1. WMo3Se2Te6 (Imm2), Sb substituting for Se, 1 in 4: rVV10 substitution energy 1.55 eV
2. Hf2Zr2N3 (R3m), Nb substituting for Hf (6-fold site), 1 in 8: PET-OMAD-S (machine-learned potential) substitution energy 1.32 eV
3. trigonal ordered W0.5Mo0.5S0.5Te1.5 (P3m1, #156), Bi atom occupying a Mo lattice site (Bi_{Mo}), 1 out of 4: rev-vdW-DF2 substitution energy 3.45 eV
4. monoclinic ordered ZnSn0.5Si0.5O3 (P2_1/c, #14), Ga atom occupying a Si lattice site (Ga_{Si}), 1 out of 4: GGA-PBEsol substitution energy 4.47 eV
5. hexagonal NbWTe4 (P-6m2, #187), Sc atom occupying a Nb lattice site (Sc_{Nb}), 1 out of 4: PET-MAD-S 1.6 (machine-learned potential) (remark: doubtful: it includes the strain energy of another functional's geometry) substitution energy -1.12 eV
6. trigonal Hf3Ru2 (P-3, #147), Fe atom occupying a Ru lattice site (Fe_{Ru}) (8-fold site), 1 out of 12: PET-OMat-S (machine-learned potential) substitution energy -0.23 eV
7. trigonal ordered Ga0.5Al0.5N (P3m1, #156), Zn atom occupying a Ga lattice site (Zn_{Ga}) (site 2 of 2), 1 out of 8: GGA-PBEsol substitution energy 2.40 eV
8. GeSi5N8 (Pm), Ga substituting for Si (site 3 of 5), 1 in 10: RPBE (remark: doubtful: it includes the strain energy of another functional's geometry) substitution energy 3.02 eV
9. rhombohedral Zr3CN (R3c, #161), O atom occupying a C lattice site (O_{C}), 1 out of 6: SevenNet-l3i5 (machine-learned potential) substitution energy -3.08 eV
10. orthorhombic ordered Ga0.5Al0.5As0.5Sb0.5 (Pmm2, #25), Cd atom occupying a Ga lattice site (Cd_{Ga}), 1 out of 8: PBE+D3 (remark: doubtful: it includes the strain energy of another functional's geometry) substitution energy 0.74 eV
11. Ti2CoAuGe2 (Pmn21), Ag substituting for Au, 1 in 4: GGA-PBE (remark: doubtful: it includes the strain energy of another functional's geometry) substitution energy 0.46 eV
12. trigonal AuCuSnBi (P3m1, #156), Ga atom occupying a Sn lattice site (Ga_{Sn}), 1 out of 9: MACE-MPA-0 (machine-learned potential) substitution energy 0.16 eV
13. hexagonal CrNiAs (P-62m, #189), Si atom occupying an As lattice site (Si_{As}) (next to 3 Cr and 6 Ni), 1 out of 9: MACE-MPA-0 (machine-learned potential) substitution energy -0.70 eV
14. InGa3Se3S (P3m1), Sn substituting for In, under +2% of biaxial strain in the (0001) plane (on the ordered crystal's own axes), 1 in 4: revPBE+D3(BJ) (remark: doubtful: it includes the strain energy of another functional's geometry) substitution energy 1.04 eV
15. monoclinic ordered Ga0.6Al0.4As (Cm, #8), P atom occupying an As lattice site (P_{As}) (site 5 of 5), 1 out of 15: GGA-PBEsol substitution energy -0.20 eV
16. cubic LaY3Se4 (Pm-3m, #221), Lu atom occupying a La lattice site (Lu_{La}), 1 out of 4: DFT-LDA substitution energy 0.23 eV